formula & space group & case & functional & remark & result \\
\hline
β-trisilicon tetranitride & - & C dopant on a N site complexed with a Ti dopant on a Si site, charge -1, on the N site with 3 Si at 1.73 to 1.74 Å, atom: N with 2 Si at 1.68 to 1.69 Å and 1 Ti at 1.91 Å, 1.9 Å from the defect & r2SCAN meta-GGA & - & ground-state partial charge on nitrogen from Bader analysis -2.10 e; change in N Bader charge relative to the perfect crystal 0.21 e \\
TiSi2 & Fddd & interstitial N, most stable site, N next to 2 Si and 1 Ti & r2SCAN meta-GGA & - & net Bader charge of nitrogen -2.16 e; N Bader volume 11.5 Å3 \\
OH/H-terminated Si(100)-(2×1) (one of each per dimer, all OH on the same side of the dimer row) & - & N atom (in C11H24N3Zr; bonded to H, 2 C and Zr) of reacted ZrCp(NMe2)3 (turned into C11H24N3Zr (with H from the slab, on O)), surface concentration Γ = 0.85 nm⁻² & r2SCAN on r2SCAN+rVV10 geometries & other products may be lower & initial-state Bader charge of N (no core hole) -1.17 e; atoms-in-molecules (AIM) charge on N with the core vacancy present and its charge counted -1.22 e; gain in QTAIM electron population of the adsorbate due to the core hole (exaggerates the charge transfer) 0.12 \\
bare, unpassivated (-111) surface of the monoclinic polymorph of ZrO$_{2}$ & - & N atom (in C9H24HfN3; bonded to 2 C and Hf) of the adsorbed product of the step Hf(NEtMe)4 → Hf(NEtMe)3* + NEtMe*, surface concentration Γ = 0.75 nm⁻² & r2SCAN on r2SCAN+rVV10 geometries & the product may have lower forms & initial-state Bader charge of N (no core hole) -1.30 e; atoms-in-molecules (AIM) charge on N with the core vacancy present and its charge counted -1.20 e; gain in QTAIM electron population of the adsorbate due to the core hole (exaggerates the charge transfer) 0.23 \\
bare a-InGaZnO$_{4}$ surface & - & N atom (bonded to 2 C and Zr, and to Ga of the surface) of intact adsorbed Zr(NMe2)4, surface concentration Γ = 0.86 nm⁻² & r2SCAN on r2SCAN+rVV10 geometries & one small patch, and a learned potential made the glass; partly dissociated, with a bond stretched by over 18% & initial-state Bader charge of N (no core hole) -1.28 e; atoms-in-molecules (AIM) charge on N with the core vacancy present and its charge counted -1.21 e; gain in QTAIM electron population of the adsorbate due to the core hole (exaggerates the charge transfer) 0.24 \\
α-cristobalite SiO$_{2}$(101) slab with single (Q3) silanols at a coverage of 4.9 nm⁻² & - & N atom (in a molecule with no bond to the surface; bonded to N and C; accepting an H bond from O) of intact adsorbed benzotriazole, surface concentration Γ = 0.61 nm⁻² & r2SCAN on r2SCAN+rVV10 geometries & - & initial-state Bader charge of N (no core hole) -0.66 e; atoms-in-molecules (AIM) charge on N with the core vacancy present and its charge counted -0.76 e; gain in QTAIM electron population of the adsorbate due to the core hole (exaggerates the charge transfer) 0.10 \\
hexagonal gallium mononitride & - & P dopant on a N site complexed with a P dopant on a N site, in the q = +2 charge state & r2SCAN meta-GGA & - & N Bader charge (one atom, 3.7 Å from the defect center) -1.60 e; N Bader charge averaged over 2 atoms located 4.7 Å from the center of the defect -1.58 e \\
hydroxylated monoclinic HfO2(-111), with 2.3 terminal OH and 2.3 bridging OH per nm² & - & N atom (in C6H18N3Zr; bonded to 2 C and Zr) of reacted Zr(NMe2)4 (split into C6H18N3Zr (on Hf and O) and C2H7N (with H from the slab, with no bond to the surface)), coverage 0.76 per nm² & r2SCAN on r2SCAN+rVV10 geometries & other products may be lower & initial-state Bader charge of N (no core hole) -1.30 e; atoms-in-molecules (AIM) charge on N with the core vacancy present and its charge counted -1.21 e; gain in QTAIM electron population of the adsorbate due to the core hole (exaggerates the charge transfer) 0.22 \\
(2×2)-O_hcp/Ru(0001) at θ_O = 0.25 & - & N atom (bonded to 2 C and Ti; one of 2 alike) of intact adsorbed Ti(NMe2)4, surface concentration Γ = 0.99 nm⁻² & r2SCAN on r2SCAN+rVV10 geometries & - & initial-state Bader charge of N (no core hole) -1.25 e; atoms-in-molecules (AIM) charge on N with the core vacancy present and its charge counted -1.19 e; gain in QTAIM electron population of the adsorbate due to the core hole (exaggerates the charge transfer) 0.69; initial-state N 1s CLS range over like atoms (max − min) 0.12 eV \\
amorphous Si2N2O with 1.7 NH2, 3.4 OH and 3.4 NH per nm² & - & surface N atom (bonded to 2 H and 2 Si; donating an H bond to Cl, donating an H bond to N; 2.1 Å below the adsorbate-free surface's top heavy atom) beside reacted HCl (split into Cl (with no bond to the surface) and H (on N)), surface concentration Γ = 0.85 nm⁻² & r2SCAN on r2SCAN+rVV10 geometries & one small patch, and a learned potential made the glass; the surface is metastable, as it has a lower form; other products may be lower & initial-state Bader charge of N (no core hole) -1.86 e; atoms-in-molecules (AIM) charge on N with the core vacancy present and its charge counted -1.59 e \\
orthorhombic Hf0.5Zr0.5O2 between TiN(111) electrodes & - & N atom (bonded to 6 Ti at 2.05 to 2.15 Å; 1.2 Å into the electrode from the electrode's outer plane that the polarization points away from) in a stack & r2SCAN meta-GGA & one small model of the interface; the stack's own moments are left out & ground-state atoms-in-molecules (AIM) charge on N -1.88 e \\
one nitrogen atom introduced into the amorphous Ru$_{50}$Ta$_{50}$ structure & - & in one cell, at the highest saddle of the easiest endless path, with nearby atoms Ta 2.01, Ru 2.02, Ta 2.03, Ta 2.31 Å away & r2SCAN meta-GGA & a learned potential made the glass & Bader effective charge of N -1.51 e; approximate partial atomic volume of nitrogen 6.3 Å3; displacement of the most displaced host atom (Ru) 0.82 Å \\
pristine TiN(100) & - & N atom (bonded to 2 C and Hf, and to Ti of the surface; N-C 1.46 to 1.47 Å, N-Hf 2.29 Å, N-surface Ti 2.28 Å; one of 2 alike) of intact adsorbed HfCp(NMe2)3, surface concentration Γ = 0.86 nm⁻² & r2SCAN on r2SCAN+rVV10 geometries & - & initial-state Bader charge of N (no core hole) -1.29 e \\
bare Mo(110) & - & N atom (bonded to 2 C and Sn; one of 2 alike) of intact adsorbed Sn(NMe2)4, coverage 0.89 per nm² & r2SCAN on r2SCAN+rVV10 geometries & at best metastable, as a reacted form is lower & initial-state Bader charge of N (no core hole) -1.28 e; atoms-in-molecules (AIM) charge on N with the core vacancy present and its charge counted -1.20 e; gain in QTAIM electron population of the adsorbate due to the core hole (exaggerates the charge transfer) 0.66 \\
rhodium aluminide & Pm-3m, cubic & N trapped at a vacancy of Rh, 4 Al and 1 Rh around the nitrogen atom & r2SCAN meta-GGA & - & net Bader charge of nitrogen -2.16 e; N Bader volume 13.2 Å3 \\
Ir(111) surface with a 1/4 ML (2×2) oxygen overlayer in fcc hollow sites & - & N atom (bonded to 2 C and Zr; N-C 1.45 Å, N-Zr 2.11 Å) of intact adsorbed ZrCp(NMe2)3, surface concentration Γ = 0.98 nm⁻² & r2SCAN on r2SCAN+rVV10 geometries & the hole is probably overscreened in this small cell; a charge-transfer final state, so the main line may lie higher & atoms-in-molecules (AIM) charge on N with the core vacancy present and its charge counted -1.19 e; gain in QTAIM electron population of the adsorbate due to the core hole (exaggerates the charge transfer) 0.67 \\